Crystal & Symmetry & System & Theory & Remark & -d ln D/d(1/kBT) at 300 °C, D being the net-transport (not tracer) diffusivity of Re along a [eV] & log10 of the mass-transport (non-tracer) diffusion coefficient of Re along the a axis in cm²/s at 100 °C & log10 of the mass-transport (non-tracer) diffusion coefficient of Re along the a axis in cm²/s at 300 °C & log10 of the mass-transport (non-tracer) diffusion coefficient of Re along the a axis in cm²/s at 400 °C \\
\hline
Al6Re & Cmcm & 0.2 at.% excess Re & PBEsol + transition-state theory with r²SCAN vibrations & the same calculation in r2SCAN missed its lab check on diffusion in compounds; a lower path may exist & 2.32 & -34.0 & -23.0 & -20.0 \\